First-principles data

1. hexagonal LiIr (space group P-6m2): PBEsol density of states within about 0.2 eV of the Fermi energy 0.635 states/eV per atom
2. B2 WMo, +1.5% isotropic strain within the (001) plane: PBE density of states within about 0.2 eV of the Fermi energy 0.537 states/eV per atom, energy relative to the unstrained structure 10.89 meV atom⁻¹, ⟨σ_∥⟩ (tension positive) 7.843 GPa